Simulation summary

## hafnium tungsten zirconium carbide Hf3W3Zr2C4 in P3m1, biaxial ε∥ = +3.6%, (0001) plane
r²SCAN results
DOS within ~0.4 eV of EF: 0.647 states/eV per atom

## GeTiO3 in Pm-3m
GGA-PBE results
V/N: 11.7 Å³ per atom